DFT results

hexagonal lithium peroxide [P63/mmc], -1% uniaxial strain along [11-20] by PBEsol => strain-induced change in total energy 0.515 meV per atom, applied uniaxial stress (σ > 0 for tension) -1.569 GPa
orthorhombic BaYCuS3 [Cmcm], +2.25% shear strain between [001] and [010] by r²SCAN+D3(BJ) => strain-induced change in total energy 0.579 meV per atom, shear stress τ 0.367 GPa
rhombohedral MgCd2Zn2O5 [R3m], -2% biaxial strain in the (10-10) plane by PBEsol => strain-induced change in total energy 5.356 meV per atom, average in-plane stress (tensile positive) -3.151 GPa
monoclinic In3AlNP3 [Cm], +1.8% shear strain between [001] and [010] by LDA => strain-induced change in total energy 0.850 meV per atom, shear stress τ 0.739 GPa
tetragonal WFe3Si2 [P4/mmm], +1.5% uniaxial strain along [100] by SevenNet-0 (machine-learned potential) => strain-induced change in total energy 0.802 meV per atom, applied uniaxial stress (σ > 0 for tension) 1.520 GPa
MgCdZn2Se2S2 [C2], -1.5% biaxial strain in the (001) plane by MACE-MPA-0 (machine-learned potential) => strain-induced change in total energy 2.544 meV per atom, average in-plane stress (tensile positive) -1.135 GPa
rhombohedral SrCaBi2O6 [R3], -1.5% biaxial strain in the (10-10) plane by PET-MAD-S 1.6 (machine-learned potential) => strain-induced change in total energy 3.194 meV per atom, average in-plane stress (tensile positive) -2.256 GPa
tetragonal cadmium tin arsenide (CdSnAs2) [P-4m2], +2.4% biaxial strain in the (001) plane by r²SCAN => strain-induced change in total energy 6.697 meV per atom, average in-plane stress (tensile positive) 1.584 GPa